crystal & symmetry & functional & result \\
\hline
LaMg2N2 & P-3m1 & r2SCAN & real relative permittivity (n² − k²) at 633 nm 3.2; ε$_2$ at 633 nm 1.3 \\
K3Ac2NpS6 & C2/m & r2SCAN+rVV10 & V$_{zz}$ at the Ac nucleus 15.7 ×10²¹ V/m²; η of the EFG at Ac 0.02 \\